First-principles data

We ran rev-vdW-DF2 on Sn4S3Se4Te (space group P3m1) and found that its average volume per atom is 25.7 Å³/atom.

We ran PBEsol on AgNaClBr (space group #160) (-0.75% biaxial strain parallel to (0001)) and found that its lattice parameter a is 4.026 Å, its lattice parameter c is 19.30 Å, its theoretical density is 4.526 g/cm3, its ⟨d_NN⟩ is 2.784 Å, its shortest Na–X distance (X in the first shell) is 2.784 Å and its distance from Na to its farthest first-shell neighbor is 2.954 Å.